MS2 predicts that PtAuAg2 [R-3m] (1 + 1 superlattice) has a V/N of 16.2 Å³/atom.
SevenNet-l3i5 (machine-learned potential) gives ordered ScHf2As0.5P0.5 [Amm2] (periodic 1/1 multilayer) an E_f of -0.73 eV/atom.
HSE06 predicts that intermetallic FeRuAl2 [P4/mmm] has a calculated band gap of 0.00 eV.
PBEsol gives MgAsP [C222] (2 + 2 superlattice) a V/N of 22.4 Å³/atom.